Calculated properties

Within PBEsol at r2SCAN's lattice, the (C_{N}–S_{N}) defect complex in c-BN (charge 0, Cs symmetry, atom: the defect's C, with 4 B as neighbours) is found to have an Einstein frequency along the stiffest axis (all other atoms fixed) of 1015 cm-1. Si on Al's site next to Y on Al's site in wurtzite AlN (P63mc) (charge 0, C1 symmetry, atom: the defect's Si, with 4 N as neighbours) was studied in DFT (r2SCAN), where its Einstein frequency along the stiffest axis (all other atoms fixed) equals 558 cm-1, its Einstein wavenumber along the intermediate principal axis (all other atoms fixed) equals 507 cm-1 and its single-atom vibrational frequency in the softest direction with all other atoms frozen equals 423 cm-1. Si on Al's site next to Zr on Al's site in α-Al2O3 (R-3c) (charge 0, C3 symmetry, atom: the defect's Si, with 3 O as neighbours) was studied in PBEsol at r2SCAN's lattice, where its Einstein frequency along the stiffest axis (all other atoms fixed) equals 522 cm-1.